Simulation summary

Within MS-B86bl, Ge<sub>2</sub>SbPTe<sub>6</sub> (Pm, No. 6) is found to have a DOS near E<sub>F</sub> (about ±0.4 eV) of 0.466 states/eV per atom.
Hf<sub>Ti</sub> in ZrTiMoCu (F-43m, No. 216) (1 in every 8 substituted) was studied in HSE06, where its DOS near E<sub>F</sub> (about ±0.4 eV) equals 0.604 states/eV per atom.